Within r2SCAN, monoclinic TaSnSi₂CGe₃ in Cm is found to have a formation energy of 0.38 eV/atom.

Within PBEsol, AlB3N3Sb in R3m is found to have a formation energy of -0.27 eV/atom.

RbCd5 in P6/mmm was studied in PBEsol (remark: without LO-TO splitting), where its highest optical phonon frequency at Γ equals 147 cm⁻¹.

rhombohedral KInC₂O₆ in R3̄ (+1.6% equibiaxial strain in (0001)) was studied in evGW0@r²SCAN, where its calculated electronic band gap equals 6.82 eV.

1T-TaS₂ in P3̄m1 was studied in GW (G₀W₀@PBEsol), where its calculated electronic band gap equals 0.00 eV.

PbFCl-type GdOCl was studied in TASK, where its highest spin moment of any atom equals 6.757 μB.

monoclinic Mo₃WO₁₂ (molybdenum tungsten oxide) in Cm (+1.2% equibiaxial strain in (001)) was studied in PET-MAD-S 1.6 (machine-learned potential), where its E_strain equals 1.746 meV per atom and its avg. in-plane stress (+ = tension) equals 1.532 GPa.

Within LDA, tetragonal intermetallic MnAu₄ in I4/m is found to have a net spin moment of 0.81 μB per atom. In the lab, MnAu4 (I4/m) shows a saturation moment per atom of 0.83 μB (macroscopic magnetization).

tetragonal intermetallic FeMn₂CoAl₂ in I4/mmm was studied in BLYP, where its calculated electronic band gap equals 0.00 eV.

Al2BP3 in I-4m2 was studied in PBEsol, where its C33 equals 197.0 GPa, its C44 equals 67.83 GPa, its Poisson's ratio (Voigt–Reuss–Hill average) equals 0.263, its empirically estimated Vickers hardness equals 8.809 GPa, its aggregate compressional wave velocity V_P equals 8.474 km/s and its polycrystalline transverse sound velocity equals 4.804 km/s.

Within r2SCAN, tetragonal intermetallic ScPt₅Al₂ in I4/mmm is found to have a lowest zone-centre optic mode frequency (negative when imaginary) of 75.67 cm⁻¹.

tetragonal intermetallic BaYIn₂ in P4/mmm was studied in HSE06, where its atomic volume equals 32.0 Å^3/atom.